When HgMg2S3 (space group P3m1) is calculated with DFT-LDA, the calculated band gap is 1.02 eV.